When an Al atom (in C2H6Al; bonded to 2 C, and to 3 Co of the surface) of the adsorbed product of the step AlHMe2 → AlMe2* + H* on Co(0001) (clean surface) (coverage 1.19 per nm²) is calculated with RPBE ΔSCF on r2SCAN+rVV10 geometries (remark: not checked against measurements; the product may have lower forms), the core-level Al 2p3/2 binding-energy shift (relative to Al bonded to H and 2 C in gaseous AlHMe2, after adding the adsorbate-free surface's work function) is -2.63 eV.
We ran LDA on PBEsol geometries on randomly distributed substitutional Ta on Ru sites in ruthenium (No. 194) (6.2 per 100 lattice sites) and found that its density of states at the Fermi level is 0.79 states/(eV atom).
We ran LAK on r2SCAN geometries on SiGe (F-43m) with Be on 6.25% of the Si sites (1.5×10²¹ cm⁻³) (ordered alloy, periodic array of neutral dopants, at the undoped r2SCAN lattice, no spin-orbit coupling) (remark: not checked against measurements) and found that its number of free holes per dopant is 2.
When the gas-phase ligand exchange Pt(CH3)2(1,5-cyclooctadiene) + SiH(CH3)3 → PtH(CH3)(1,5-cyclooctadiene) + Si(CH3)4 (cod: 1,5-cyclooctadiene) is calculated with ωB97M-V//ωB97X-D3(BJ) (remark: not checked against measurements), the reaction enthalpy at 298 K is -43.4 kJ/mol, the Gibbs energy of reaction at 100 °C and 1 bar is -42.8 kJ/mol, the Gibbs energy of reaction at 200 °C and 1 bar is -42.8 kJ/mol, the Gibbs energy of reaction at 300 °C and 1 bar is -42.8 kJ/mol and the Gibbs energy of reaction at 400 °C and 1 bar is -42.8 kJ/mol.
When a surface O atom (bonded to Si, and to Hf of the adsorbate; 0.2 Å above the adsorbate-free surface's top heavy atom) beside reacted Hf(NEt2)4 (turned into C16H41HfN4 (with H from the slab, on O)) on OH/H-terminated Si(100)-(2×1) (one of each per dimer, all OH on the same side of the dimer row) (coverage 0.42 per nm²) is calculated with HSE06 ΔSCF on r2SCAN+rVV10 geometries (remark: its lab check passed, but had no case like this; the surface is metastable, as it has a lower form; other products may be lower), the core-level O 1s binding energy (from the vacuum level of the adsorbate-free surface, calibrated to one measured line) is 534.55 eV.
When the gas-phase reaction Mo(MeCp)(CO)(NO) + Si(OH)3(Si(OH)3) → Mo(Si(OH)3)2(MeCp)(CO)(NO) (second reactant: a molecular model of an oxygen vacancy, which is an Si-Si bond; surface modeled: silica) is calculated with ωB97M-V//ωB97X-D3(BJ) (remark: another of the model's groups binds in the highest saddle, which may lie too low), the Eckart tunneling factor at the highest transition state (100 °C) is 1, the Eckart tunneling factor at the highest transition state (200 °C) is 1, the Eckart tunneling factor at the highest transition state (300 °C) is 1 and the Eckart tunneling factor at the highest transition state (400 °C) is 1.
We ran PBEsol on titanium at the coherent heterophase boundary joining the (111) plane of rhodium to the (0001) plane of ruthenium (one solute atom per 0.75 nm², matched at 1:1 surface cells, rotated by 0°, Ru strained by -0.6% and -0.6%) (remark: not checked against measurements; an idealized interface, with no sites tried inside the Ru) and found that its segregation energy from a substitutional site in bulk Rh (negative if bound) (most stable site) is 0.12 eV.
When the GeH(SiH3)2-GeH3 SiGe cluster model with its Ge-Ge bond oxidized by peroxyacetic acid in aqueous solution (3 further explicit waters, etchant at 1 mol/L, one-step oxidation) is calculated with ωB97M-V/C-PCM//B3LYP-D4 (remark: this method missed its lab check; probably too high, as this functional overestimates saddles with a long O-O bond), the Gibbs energy of the transition state relative to the separated reactants (2 Ge-O bonds form, Ge-Ge breaks, O-O breaks and H transfer, 25 °C) is 165.6 kJ/mol.
We ran r2SCAN on a C dangling bond (backed by three Si) near the interface of SiO2 on the polar faces of 4H-SiC (model 3) (0.8 Å into the 4H-SiC from interface 2, the C face, (000-1), of 4H-SiC against SiO2, total charge 0, reaction: C• + H2 → C-H + H) (remark: one path at one site in one model; the same calculation in HSE06 missed its lab check) and found that its forward barrier is 0.21 eV and its reaction energy (final less initial state) is 0.03 eV.
When As on Mg's site in MgZn3Se4 (P-43m) (an ordered alloy) is calculated with HSE06, the zero phonon line (hole capture at charge 0) is 1.91 eV, the relaxation energy (hole capture at charge 0) is 0.98 eV, the mean phonon energy (hole capture at charge 0) is 15 meV, the lower bound on the Huang Rhys factor (hole capture at charge 0) is 66.2, the classical barrier to nonradiative capture (hole capture at charge 0) is 0.22 eV and the emission peak if radiative (hole capture at charge 0) is 0.94 eV.
When an O atom (bonded to 1 In, 1 Ga and 1 Zn; 2.90 Å from the defect) at interstitial H (charge +1; as a hydroxyl; nearest metals Ga at 2.5 Å, Zn at 2.6 Å, Zn at 2.8 Å, In at 2.9 Å and In at 2.9 Å) in amorphous phase of In-Ga-Zn-O with 2:3:1 cation stoichiometry is calculated with LAK on r2SCAN geometries (remark: such values missed their lab check; a learned potential made the glass), the quadrupole coupling C_Q of ¹⁷O is 3.77 MHz.
When a surface O atom (bonded to Si, and to W of the adsorbate; 0.4 Å below the adsorbate-free surface's top heavy atom) beside the adsorbed product of the step O-WCl3(OH)* + H2O → O-WCl2(OH)2* + HCl (earlier: WCl5 binds at O-H and loses Cl as HCl, then H2O replaces the grafted group's Cl with OH, releasing HCl) on hydroxylated α-cristobalite SiO2(101) (single silanols, 4.9 OH/nm²) (coverage 0.61 per nm²) is calculated with r2SCAN ΔSCF on r2SCAN+rVV10 geometries (remark: its lab check passed, but had no case like this; the product may have lower forms), the core-level O 1s binding energy (from the vacuum level of the adsorbate-free surface, calibrated to one measured line) is 537.52 eV, the core-level O 1s binding-energy shift (relative to the substrate's own line) is -0.45 eV, the initial-state part of the O 1s shift (relative to the substrate's own line) is 0.47 eV and the final-state (screening) part of the O 1s shift (relative to the substrate's own line) is -0.92 eV.
When the Sb impurity at the Mo(110)/bcc-Ta(110) coincidence-site-lattice interface (one solute atom per 0.63 nm², matched at 9:8 surface cells, rotated by 19.5°, Ta strained by 1.1% and 1.1%) is calculated with RPBE (remark: the same calculation in r2SCAN missed its lab check; an idealized interface, with no sites tried inside the Ta; an atom of the conductor has entered the other material), the Rice-Wang change in the work of separation per solute atom (negative if embrittling) (solute on the Mo fracture surface) is -3.36 eV.
When an O atom (bonded to 2 In and 1 Zn; 3.47 Å from the defect) at interstitial H (charge -1; as a hydroxyl; nearest metals Ga at 2.3 Å, In at 2.3 Å, In at 2.6 Å, In at 2.9 Å and Ga at 2.9 Å) in amorphous In-Ga-Zn oxide (In:Ga:Zn = 3:2:1) is calculated with LAK on r2SCAN geometries (remark: such values missed their lab check; a learned potential made the glass; it may ionize in a larger cell; metals trap two of the electrons, and in HSE06 such forms are almost never as stable as charge +1), the quadrupole coupling C_Q of ¹⁷O is 3.77 MHz.
We ran r2SCAN on an O atom (bonded to 2 Ga; 2.94 Å from the defect) at an O vacancy (charge 0; the missing O was bonded to 1 In and 2 Ga; nearest metals Ga at 1.3 Å, Ga at 1.4 Å, In at 2.6 Å, Ga at 3.3 Å and In at 3.7 Å) in amorphous InGaO_x (In/Ga = 1/5) (remark: such values missed their lab check; a learned potential made the glass) and found that its quadrupole coupling C_Q of ¹⁷O is -7.06 MHz and its field-gradient asymmetry η is 0.12.
When gaseous SiMe3 (name: trimethylsilyl radical) is calculated with binary-encounter-Bethe (BEB) theory on G0W0 levels//ωB97X-D3(BJ) (remark: not checked against measurements), the total electron-impact ionization cross section at 8 eV is 0.0774 Å², the total electron-impact ionization cross section at 10 eV is 0.443 Å², the total electron-impact ionization cross section at 12 eV is 0.963 Å², the total electron-impact ionization cross section at 15 eV is 2.31 Å², the total electron-impact ionization cross section at 20 eV is 5.65 Å² and the total electron-impact ionization cross section at 30 eV is 10.1 Å².